According to r2SCAN, ZrTa5Al3C3 in Cm, No. 8 has a density of states within about 0.4 eV of the Fermi energy of 0.273 states/eV per atom, a highest Gamma-point phonon wavenumber of the calculated cell of 695.9 cm-1 and a Zr2AlC–Ta2AlC mixing energy (R3m endmembers as reference) of -11.94 meV atom⁻¹. According to rev-vdW-DF2, Fe7Al2 in P-3m1 (at 9 GPa) has a magnetic moment per atom of 1.54 μB/atom.